First-principles data

## In3Ga6As8Te in R3m, #160, distant pair
BEEF-vdW results
remark: doubtful: it includes the strain energy of another functional's geometry
pair interaction energy E_int (negative values indicate attraction): 0.422 eV

## SnZnTe2, neutral vacancy on the Sn sublattice in a sheet, vs. pure elements, 36 atoms/cell
DFT (PBEsol) results
ΔE_f: 1.76 eV

## GdCuOSe in P4/nmm, #129, Sb substitutional on Se, 1/8 substitution
DFT (PBEsol) results
remark: doubtful
total spin magnetic moment of the cell: 55.67 μ_B
maximum site-projected spin moment: 6.832 μ_B

## TaMoS3Se in Cm, #8, 2D slab, 1L
rVV10 results
remark: doubtful
E_vac − E_F: 5.84 eV

## TiCrC in R3m, (11-20) surface, 10.3 Å film
MS-B86bl results
DOS near E_F (about ±0.2 eV): 0.812 states/eV per atom

## VPd7 in I4/mmm, #139
DFT (PBEsol) results
ΔE_f: -0.18 eV atom⁻¹

## Nb14WRh in Cmmm, neutral W-on-Nb antisite (site 3 of 6), 32-atom cell
r2SCAN meta-GGA results
average outward displacement of the defect's nearest neighbors: -0.028 Å
max. displacement of host atoms: 0.033 Å

## ordered Sn0.5Ge0.5 in P-1, #2, neutral vacancy on the Sn sublattice (site 2 of 3), 24-atom supercell
r2SCAN meta-GGA results
average outward displacement of the defect's nearest neighbors: -0.067 Å
max. displacement of host atoms: 0.663 Å

## Zn2SiO4 phase II
DD-PBE0 results
calculated electronic band gap: 5.80 eV
experimental value: Zn2SiO4 (willemite, R-3): band gap 5.4 eV

## Sc2Pt9Zn in P4/mmm, #123, neutral vacancy on the Pt sublattice (site 4 of 4), vs. pure elements, 24 atoms/cell
HSE06 hybrid DFT results
remark: doubtful: it includes the strain energy of another functional's geometry
ΔE_f: 1.70 eV

## Rh5Cu in C2/m, (010) surface, 3.8 Å film
HSE06 hybrid DFT results
calculated electronic band gap: 0.00 eV

## RaSrHfSnO6 in F-43m, #216
vdW-DF2 results
calculated max. energy gap near E_F: 3.099 eV
calculated HOMO-LUMO gap: 3.099 eV

## Ti4AgC3 in P63/mmc, #194
HSEsol results
DOS near E_F (about ±0.4 eV): 0.320 states/eV per atom
arithmetic mean of the Voigt and Reuss shear moduli: 98.42 GPa
modulus of elasticity (Hill average): 251.0 GPa
elastic stiffness coefficient c11: 416.6 GPa
elastic stiffness coefficient c12: 114.8 GPa
elastic stiffness coefficient c13: 74.20 GPa

## Mg2AgInSe4 in I-42m, #121
optB88-vdW results
remark: doubtful
directionally averaged hole effective mass (harmonic mean): 0.371 m₀

## HgZn3Se2Te2 in P3m1, #156
HSE03 results
calculated max. energy gap near E_F: 0.366 eV
calculated HOMO-LUMO gap: 0.366 eV

## Cd8S5SeTe2 in Pmm2, #25, neutral Se on the Te site, 32-atom supercell
r2SCAN meta-GGA results
average outward displacement of the defect's nearest neighbors: -0.129 Å
max. displacement of host atoms: 0.132 Å

## Fe5Ga in C2/m, #12
HSE06 hybrid DFT results
DOS near E_F (about ±0.2 eV): 0.347 states/eV per atom
spin polarisation of the electronic states near the Fermi level: -36.63 %
maximum site-projected spin moment: 2.998 μ_B

## NbW2SnS8 in P3m1, neutral S vacancy (site 4 of 8), 36-atom cell, from the pure elements
rVV10 results
ΔE_f: 2.50 eV

## BaIrGe in P213, #198, (001) facet, slab thickness = 10.1 Å
vdW-DF results
E_vac − E_F: 2.15 eV

## Cs2ScCl5 in P4/mmm, #123, Hf substitutional on Sc, 1/4 substitution
ωB97X results
calculated HOMO-LUMO gap: 5.224 eV
total spin magnetic moment of the cell: 1 μ_B
maximum site-projected spin moment: 0.690 μ_B

## Sn2GeSi3N8 in Cm, #8, O substitutional on N (site 1 of 6), 1/16 substitution
TM results
calculated max. energy gap near E_F: 1.505 eV
calculated HOMO-LUMO gap: 0.000 eV

## LaYGa2Al2 in P-3m1, #164, (11-20) facet, slab thickness = 4.3 Å
DFT (PBEsol) results
surface energy per unit area: 1.25 J/m^2

## Tl2HSBr in P21/m, (100) surface, 12.0 Å film
HSEsol results
calculated lowest direct band-gap energy E_dir: 2.865 eV

## Co2GaGe2 in P-3m1, neutral Co vacancy, 30-atom cell, from the pure elements
SevenNet-0 (machine-learned potential) results
ΔE_f: 0.38 eV